PBEsol run on Ge₁₅Si (space group Pm, #6), uniaxial ε_[010] = -4.5%, ε_⊥ = 0 finished: uniaxial normal stress (compression negative) = -7.008 GPa